bixbyite indium(III) oxide, Ir dopant on an In site, charge +1, spin 1/2, on the In site with 6 O at a mean 2.18 Å, about Ci symmetry, nucleus: In with 6 O at 2.13 to 2.24 Å, 3.35 Å from the atom with the most spin, mean of 2 alike | PBEsol on HSE06 geometries | NQCC of ¹¹⁵In 132 MHz | atomic spin population (Voronoi partitioning) -0.001 electrons
β-Ga2O3 (C2/m), Be on Ga's site next to In on Ga's site, charge 0, spin 1/2, on the Ga site with 4 O at a mean 1.84 Å and the Ga site with 6 O at a mean 2.00 Å, about C1 symmetry, nucleus: In with 6 O at 2.06 to 2.22 Å, part of the defect, 2.22 Å from the atom with the most spin | PBEsol on HSE06 geometries | NQCC of ¹¹⁵In 161 MHz | atomic spin population (Voronoi partitioning) -0.004 electrons
InGaZnO4 (P2/m), Ir on Ga's site, Ga and Zn ordered in rows, charge 0, spin 1, about Cs symmetry, nucleus: In with 6 O at 2.16 to 2.25 Å, 3.72 Å from the atom with the most spin | DD-PBE0 on HSE06 geometries | NQCC of ¹¹⁵In 207 MHz | atomic spin population (Voronoi partitioning) 0.000 electrons